Crystal & Space group & Method & Density of states within about 0.4 eV of the Fermi level [states/eV per atom] \\
\hline
Ba6Bi3O2 & I4/mmm & AM05 & 0.686 \\